First-principles data

Calculations on Mg2SiGeO6 (C2/m) with DFT-HSE06 yield a ΔE_mix vs. Cmcm MgSiO3 and Cmcm MgGeO3 of 9.583 meV/atom.